We ran r2SCAN0 on NaLuRuH$_{6}$ (F$\bar{4}$3m) and found that its computed widest band gap in the vicinity of the Fermi level is 5.076 eV and its computed energy gap between occupied and unoccupied states is 5.076 eV.